gallium zinc oxide (amorphous, 2 Ga per 1 Zn), Ga atom (bonded to 4 O; 3.41 Å from the defect) at an O vacancy holding two H (charge +2; as one H on metal and a hydroxyl; the missing O was bonded to 2 Ga and 1 Zn; nearest metals Zn at 1.7 Å, Ga at 1.8 Å, Ga at 3.1 Å, Ga at 3.3 Å and Ga at 3.3 Å) by LAK on r2SCAN geometries (remark: such values missed their lab check; a learned potential made the glass; includes a lasting rearrangement of the glass) -> ⁷¹Ga C_Q 16.6 MHz
O vacancy near the interface in Hf0.5Zr0.5O2/SiO2/Si(001), 0.6 Å into the amorphous SiO2 from interface 2, the first interface of SiO2 with Hf0.5Zr0.5O2, at a site bonded to 2 Si by TASK (remark: one site in one model; the carrier is trapped on other atoms nearby; not converged with the cell's size; the same calculation in HSE06 missed its lab check) -> disproportionation energy U_eff for 2 D^q → D^(q+1) + D^(q−1), q = +1 -2.21 eV
InGaZnO4, O primary knock-on atom (PKA), layered, Ga/Zn-ordered structure, axes b < a < c, bonded to 3 In and 1 Zn, 182-atom cell at 0 K, kicked along [-0.74 1 -0.52], 51° from pointing at a bonded neighbour, on a line that passes 0.7 Å from the Ga atom 3.8 Å ahead, one trajectory after a recoil of 17.2 eV by r2SCAN molecular dynamics (remark: may be off, as a trajectory didn't conserve energy well) -> distance between the recoiling atom and its original site 3.12 fs into the recoil 0.45 angstrom, distance between the recoiling atom and its original site 3.91 fs into the recoil 0.55 angstrom, distance between the recoiling atom and its original site 5.49 fs into the recoil 0.77 angstrom, distance between the recoiling atom and its original site 8.8 fs into the recoil 1.19 angstrom, distance between the recoiling atom and its original site 12.37 fs into the recoil 1.60 angstrom, distance between the recoiling atom and its original site 18.28 fs into the recoil 2.20 angstrom
H/Si(100)-(2×1) with one H at each end of every dimer, reaction Si-H* + InCp → Si-In* + CpH (ligand exchange on a hydrogen-ended surface), in-plane supercell area of 1.18 nm² by r2SCAN+rVV10 -> final length of the In-Si bond formed in the reaction 2.76 angstrom
amorphous In-Zn oxide (In:Zn = 1:5), O atom (bonded to 1 In and 2 Zn; 2.93 Å from the defect) at interstitial H (charge -1; as H on metal; nearest metals Zn at 1.7 Å, Zn at 1.7 Å, Zn at 2.1 Å, Zn at 2.6 Å and In at 3.1 Å) by LAK on r2SCAN geometries (remark: such values missed their lab check; a learned potential made the glass; usually not the lowest form at this charge) -> ¹⁷O NMR quadrupolar coupling parameter C_Q 3.92 MHz
α-quartz SiO2 in P3221, trigonal, complex of phosphorus at the silicon position and an oxygen interstitial (P_Si–O_i), net spin moment: 1 μB for charge 0, 0 μB for charge -1, metastable defect configuration for charge 0 by HISS (remark: such values missed their lab check) -> vertical emission energy for radiative electron capture at charge state 0 3.16 eV, E_opt (vertical), electron photoionization to the conduction band from charge -1 7.70 eV, vertical transition energy for radiative hole capture, initial charge state -1 1.28 eV, vertical hole photoionization energy of the defect in charge state 0 5.81 eV
ZB Al0.75Sc0.25N:Si,C (4.17% of cations replaced by Si, 4.17% of anions by C), zero external stress, random alloy modelled by one Al34Sc12Si2C2N46 SQS by r2SCAN+rVV10 (remark: not checked against measurements) -> cell parameter a 4.489 angstrom
2H-MoSe2 in P63/mmc, hexagonal, lithium at the molybdenum position (Li_Mo), using elemental reference phases for the atomic chemical potentials by r2SCAN+rVV10 with HSE06 band edges (remark: not checked against measurements) -> midgap formation energy 3.33 eV, stable charge state q at midgap E_F -1 e
HfO2 in Pca21, orthorhombic, complex of carbon at the oxygen position and zirconium at the hafnium position (C_O–Zr_Hf), charge state +1, total spin 1/2, O site with CN = 4 (avg. O–Hf 2.18 Å), point group ≈ C1 by r2SCAN on HSE06 geometries (remark: the electron may be partly the host's own) -> spin population summed over all C atoms 0.64 electrons, spin population summed over all Hf atoms 0.10 electrons, spin population summed over all O atoms 0.26 electrons, spin population summed over all Zr atoms 0.00 electrons
reaction of F⁻ with the SiGe oxide cluster model Ge(OH)3-OSiH3 that breaks the Ge–O bond in aqueous solution, explicit solvation by 4 further H2O, 1 mol dm⁻³ etchant, by an associative mechanism by ωB97M-V/C-PCM//B3LYP-D4 (remark: this method missed its lab check; the change with temperature is unreliable) -> per-bond log10 TST rate (rate in s⁻¹) for 1 M etchant at T = 80 °C 4.6
cubic diamond (C), complex of aluminum at a substitutional site and nitrogen at a substitutional site (Al_C–N_C), charge -1, spin 1/2, about Cs symmetry, nucleus: C with 4 C at 1.53 to 1.54 Å, 3.73 Å from the atom with the most spin, mean of 2 alike by r2SCAN on HSE06 geometries -> spin-up minus spin-down electron count in the atom's Voronoi cell 0.011 electrons
gaseous Ga(NEt2), name: (diethylamido)gallium by binary-encounter-Bethe (BEB) theory on G0W0 levels//ωB97X-D3(BJ) (remark: this method missed its lab check) -> total electron ionization (EI) cross-section maximum 17.9 Å²
gallium zinc oxide (amorphous, 5 Ga per 1 Zn), O atom (neighbours Ga at 1.85 Å (which has 4 O), Ga at 1.93 Å (5 O), Ga at 1.98 Å (5 O)), defect-free, melt-quenched sample 1, broadened by 1 eV, energy scale aligned to the experimental peak of ZnO by LAK with a full core hole on r2SCAN geometries (remark: such values missed their lab check; a learned potential made the glass) -> O K-edge absorption threshold (taken at a cross-section of 0.25 Mb) 532.56 eV, spectral centroid E_c of the oxygen K-edge absorption in the range 528 to 548 eV 539.05 eV, E_peak (O K-edge XAS, peak 1 of 5) 534.9 eV, O K-edge XAS peak position (peak 2 of 5) 537.4 eV, hν at O K-edge XAS peak 3 of 5 541.0 eV, photon energy of the 4th of 5 absorption maxima at the oxygen K edge 543.8 eV
TaC in Fm-3m, cubic, one S atom captured by the Ta monovacancy, S in V_Ta (5 Ta, 6 C nearby), displaced host C, solution energy with vacancy formation, μ_S from S2(g), μ_Ta = elemental Ta by r²SCAN (remark: not checked against measurements) -> solution energy E_sol excluding zero-point energy 5.61 eV, E_sol (with ZPE) 5.65 eV
hydroxylated m-ZrO2(001) with 7.5 bridging OH/nm², band of the bend of OH bonded to two Zr (the 3rd highest in wavenumber of 4 such; one mode per cell) at the reacting site after the step O-H* + HfCl4 → O-HfCl3* + HCl, in-plane cell area of 1.1 nm² by r2SCAN+rVV10 (remark: not checked against measurements; the product may have lower forms) -> out-of-plane IR intensity per cell 44 km/mol
transition state in the aqueous oxidation of the Si-Si bond of SiH-Si at a corner of a ten-atom cage cut from silicon and capped with H, as on a (111) face (a cluster model of silicon) by H2O2 with HF, 3 further explicit waters, etchant at 1 mol/L, its parts already together, one-step oxidation; at this point: 2 Si-O bonds form, Si-Si breaks, O-O breaks and 4 H transfers by ωB97M-V/SMD//B3LYP-D4 -> Wiberg index of the scissile Si–Si bond to the leaving group 0.70, IAO-derived charge of the silicon center 0.00 e, partial charge on the leaving silicon from intrinsic atomic orbital analysis 0.61 e, Si-O WBO (bond being formed) 0.17
the reaction Al(CH3)3* → Al(CH3)2* + CH3* on Al/Co-terminated CoAl(110) precovered with 3.3 PF3 per nm², 0.91 nm² cell by RPBE//rev-vdW-DF2 (remark: an adsorbed state may be short-lived; no saddle, as the path falls straight to the products; DFT didn't follow the whole path) -> energy at the proposed path's maximum minus that of the non-interacting adsorbed products 1.25 eV
AlSb in F-43m, Sb on Al's site at the Sb core of the 90° Shockley partial, Burgers vector 1/6⟨112⟩, line along ⟨110⟩, glide plane (111), core structure: glide set, with the double-period reconstruction, one defect per 17.5 Å of line by HSE06 on r2SCAN geometries (remark: the same calculation in r2SCAN missed its lab check in Si) -> binding energy to the dislocation in charge state 0 (positive = attractive) 0.99 eV
CH2CHCH adsorbed on Si-terminated IrSi(011) (b < a < c) precovered with 15.3 Si nm⁻², in-plane cell area 1.57 nm² by rev-vdW-DF2 (remark: the surface itself rearranges; an adsorbed state may be short-lived; the layer is metastable) -> net Bader charge of the adsorbate -1.29 e, work function change upon adsorption, ΔΦ -0.31 eV, wavenumber of the stiffest harmonic adsorbate mode 3012 1/cm
substitutional defect F_Te in an unsupported 2H-MoTe2 sheet one monolayer thick by r2SCAN+rVV10 (remark: such values missed their lab check) -> E(2-/1-) - E_VBM 1.73 eV, E_CBM - E(2-/1-) -0.56 eV, (-1/-2) transition level referenced to vacuum -3.34 eV
N on O's site near the interface of SiO2 on the polar faces of Al0.25Ga0.75N, 5.6 Å into the amorphous SiO2 from interface 1, the metal face, (0001), of Al0.25Ga0.75N against SiO2, at a site bonded to 2 Si by r²SCAN (remark: one site in one model; one charge is only metastable; the same calculation in HSE06 missed its lab check) -> +1/0 trap level above the Al0.25Ga0.75N valence band edge -0.15 eV
two-dimensional WS2 monolayer, one impact of a neutral 25 eV Ar atom, normal impact, line of incidence missing the top S by 0.49 Å and the W 1.6 Å below the top by 1.42 Å, substrate at 0 K, z measured downward from the highest host atom, z < 0 above by r2SCAN molecular dynamics (remark: one trajectory, not a mean) -> distance from the impinging particle to its closest neighbor after 51.5 fs of simulation time 2.31 angstrom, distance from the impinging particle to its closest neighbor after 70.4 fs of simulation time 2.62 angstrom, distance from the impinging particle to its closest neighbor after 85.4 fs of simulation time 2.87 angstrom, distance from the impinging particle to its closest neighbor after 99 fs of simulation time 3.19 angstrom, distance from the impinging particle to its closest neighbor after 112.3 fs of simulation time 3.71 angstrom
Zn(C2H5)(acac) surface species on the (111) facet of Pt, acac: acetylacetonate by RPBE//rev-vdW-DF2 (remark: the same calculation in rev-vdW-DF2 missed its lab check; a bond is so stretched that an adsorbate may be little more than its pieces; a pose with a barely broken bond is lower; some starts fell apart, so it may be short-lived) -> ΔE_ads (negative for stable adsorption) 0.00 eV, formation energy relative to Zn(s), CH4(g), H2O(g) and H2(g) 7.79 eV
β-Si3N4(0001) covered with OH (6.0 nm⁻²) and NH (6.0 nm⁻²), band of the antisymmetric Hf-N stretch of N bonded to two C and Hf (mixed with the rock of CH3 bonded to N; symmetric N-C stretch of CH3 bonded to N; 2 modes per cell) at the reacting site after the step O-H* + Hf(NMe2)4 → O-Hf(NMe2)3* + HNMe2, in-plane cell area of 1.5 nm² by rev-vdW-DF2 (remark: not checked against measurements; the product may have lower forms) -> out-of-plane IR intensity per cell 0.4 km/mol
wurtzite AlN, complex of germanium at the aluminum position and silicon at the aluminum position (Ge_Al–Si_Al), charge +1, spin 1/2, about Cs symmetry, nucleus: N with 1 Si at 1.72 Å, 2 Al at 1.89 Å and 1 Ge at 2.24 Å, 2.24 Å from the atom with the most spin by HSE (remark: this charge is never the stable one) -> ¹⁴N Fermi contact hyperfine constant 97.9 MHz, nitrogen-14 anisotropic hyperfine parameter (A∥ − a)/2 10.3 MHz, ¹⁴N quadrupole coupling constant e²qQ/h -0.78 MHz, quadrupole asymmetry parameter 0.41, spin-up minus spin-down electron count in the atom's Voronoi cell 0.228 electrons, l = 0 projected spin population in the atom's PAW sphere 0.033 electrons
4H-SiC in P63mc, Mo on Si's site, 4H polytype, quasi-cubic (k) Si site, charge +1, 1 unpaired electron, no free-carrier scattering, 1e20 defects/cm³ by PBEsol (partly with r2SCAN force constants) + T-matrix and Boltzmann transport (remark: the same calculation in r2SCAN missed its lab check on dopants that give free carriers; leaves out scattering by the defect's spin or reorientation; rough, as its electronic state depends on the k-points; the force constants are rough; sensitive to a small gap between the defect's levels) -> mean phonon-defect scattering rate at 2 THz (mass perturbation only) 0.59 ns⁻¹, mean phonon-defect scattering rate at 3 THz (mass perturbation only) 4.2 ns⁻¹, mean phonon-defect scattering rate at 4 THz (mass perturbation only) 25 ns⁻¹, mean phonon-defect scattering rate at 6 THz (mass perturbation only) 300 ns⁻¹, mean phonon-defect scattering rate at 8 THz (mass perturbation only) 75 ns⁻¹, mean phonon-defect scattering rate at 12 THz (mass perturbation only) 59 ns⁻¹
indium gallium oxide (amorphous, 3 In per 1 Ga), O atom (bonded to 3 In and 1 Ga; 3.34 Å from the defect) at an O vacancy with one H 2.6 Å away (charge -1; as H on metal; the missing O was bonded to 3 In; the metals nearest to the vacant site are In at 1.6 Å, In at 2.2 Å, In at 2.5 Å, In at 2.8 Å and Ga at 3.0 Å) by HSE06 on r2SCAN geometries (remark: such values missed their lab check; a learned potential made the glass; it may ionize in a larger cell; metals trap two of the electrons, and in HSE06 such forms are almost never as stable as charge +1) -> ¹⁷O NMR quadrupolar coupling parameter C_Q 1.23 MHz
Ti substituting for Al at the coincidence interface of NiAl(110) with two sheets of graphene, one solute atom per 1.04 nm², matched at 9:20 surface cells, rotated by 30°, graphene strained by 0.8% and -1.2% by r2SCAN+rVV10 (remark: not checked against measurements; an idealized interface, with no sites tried inside the graphene) -> minimum segregation energy over all sites, relative to a substitutional site in bulk NiAl (negative if bound) -0.18 eV
OH-terminated β-Ga2O3(010) with 5.8 terminal and 5.8 bridging hydroxyls per nm², Al atom (in C4H10AlO; bonded to O and C, and to 3 O of the surface) of the adsorbed product of the step O-H* + AlMe2(OiPr) → O-AlMe(OiPr)* + CH4, adsorption density 0.73 nm⁻² by r2SCAN ΔSCF on r2SCAN+rVV10 geometries (remark: not checked against measurements; the product may have lower forms) -> ΔBE(Al 2p3/2) vs. Al bonded to O and 2 C in AlMe2(OiPr) gas -0.50 eV, initial-state part of the Al 2p3/2 shift (relative to Al bonded to O and 2 C in gaseous AlMe2(OiPr)) 0.63 eV, final-state (screening) contribution to the Al 2p3/2 core-level binding-energy shift relative to Al bonded to O and 2 C in gaseous AlMe2(OiPr) -1.13 eV
RuAl(110)/SiO2(0001) coincidence interface (α-quartz, O-terminated), Mo on Ru site, one solute atom per 1.26 nm², with SiO2 strained 1.1% and -1% to fit a 10:6 surface-cell match at 0° rotation by r²SCAN (remark: not checked against measurements; an idealized interface, with no sites tried inside the SiO2; the partner has distorted; may not be fully relaxed; the host has moments that may be an artifact; the interface was relaxed in a higher electronic state) -> minimum segregation energy over all sites, relative to a substitutional site in bulk RuAl (negative if bound) -2.23 eV
α-AlF3(01-12) with one added AlF3 unit, ligand transfer F* + SOCl2 → Cl* + SOFCl, which hands Cl to the added Al atom (originally bonded to 5 F), 1.92 nm² cell by HSE06-D3(BJ)//r2SCAN+rVV10 (remark: r2SCAN+rVV10 missed its lab check on barriers; a lower path may exist; the barrier may be largely the molecule's release from another site) -> energy barrier from the adsorbed state 2.77 eV, ΔE_TS (relative to the separated reactants) 1.31 eV, transition-state energy relative to the adsorbed products 2.24 eV
aqueous cleavage of the Si-O bond of Si(OH)2-O in the ring Si(OH)2O(SiH2O)3 (a cluster model of SiO2) by HF with H3PO4, associative route in 1 M pre-associated etchant with 3 extra explicit solvent waters by r2SCAN-D4/SMD//B3LYP-D4 (remark: this method missed its lab check) -> Gibbs free energy of the reactant complex relative to the separated reactants at 25 °C 10.2 kJ/mol, relative Gibbs energy of TS1 (Si-F bond forming and H transfer, 25 °C, separated reactants taken as zero) 50.8 kJ/mol, Gibbs free energy of the intermediate (adduct) relative to the separated reactants at 25 °C 37.0 kJ/mol, relative free energy of the product complex (PC) at 25 °C, with the sum of the isolated reactants set to zero 3.3 kJ/mol